Crystal; Space group; Method; ΔE_mix vs. P-4m2 SnSi₃ and P-4m2 CSi₃ [meV/atom]
tetragonal SnCSi₆; P-42m, #111; PET-OMAD-S (machine-learned potential); 93.21